Computed values

* beta-silicon nitride (space group P6₃/m), substitutional O on the N site next to interstitial H (O_N–Hᵢ), on the N site with 3 Si neighbours at a mean 1.73 Å, net spin 0 μB at charge +2 and 1 μB at charge +1: HISS (remark: one charge is never the lowest (negative U); the pair isn't bound at some charges) ΔQ (+2/+1) 3.24 amu^½ Å, peak atomic displacement for the +2/+1 charge-state pair 0.53 Å
* O-vacancy defect close to the Al₂O₃-on-In₀.₅Ga₀.₅As(001) interface (In₀.₅Ga₀.₅As termination: As), 5.2 Å into the amorphous Al2O3 from interface 1, the upper As-terminated (001) face of In0.5Ga0.5As against Al2O3, at a site bonded to 3 Al: HSE06 (remark: one site in one model; one charge is only metastable; the glass itself may hold the carrier; not converged with the cell's size; a lower structure may be missing; this method missed its lab check; includes rebonding) ΔQ (+2/+1) 4.8 amu^½ Å
* c-indium oxide, substitutional N on the O site next to interstitial H (N_O–Hᵢ), net spin 1 μB at charge +3 and 0 μB at charge +2, in a metastable form at charge +2: HISS (remark: it has rearranged away from the named sites; one charge is never the lowest (negative U); the pair isn't bound at some charges) ΔQ (+3/+2) 4.15 amu^½ Å, peak atomic displacement for the +3/+2 charge-state pair 0.39 Å
* hexagonal gallium nitride, substitutional O on the N site next to interstitial H (O_N–Hᵢ), net spin 1 μB at charge +1 and 0 μB at charge 0, in a metastable form at charge 0: HISS (remark: one charge is never the lowest (negative U); the pair isn't bound at some charges) ΔQ (+1/0) 2.57 amu^½ Å, peak atomic displacement for the +1/0 charge-state pair 0.54 Å